Calculated properties

OH⁻-induced splitting of SiF₃-Ge(SiH₃)₃ (SiGe model cluster) at its Si–Ge bond under aqueous conditions, with 3 extra explicit water molecules and 1 M etchant, via an associative route
functional: ωB97M-V/SMD//B3LYP-D4
remark: this method missed its lab check
electronic energy of the first intermediate relative to the separated reactants (adduct): -154.3 kJ/mol
electronic energy of the second transition state relative to the separated reactants (Si-Ge breaks): -125.7 kJ/mol
electronic energy of the second intermediate relative to the separated reactants (with the bond broken and a new group on the center): -134.7 kJ/mol
electronic energy of the third transition state relative to the separated reactants (Si-O forms): -130.3 kJ/mol
electronic energy of the third intermediate relative to the separated reactants (with the bond broken and a new group on the center): -149.8 kJ/mol
electronic energy of the fourth transition state relative to the separated reactants (H transfer): -139.7 kJ/mol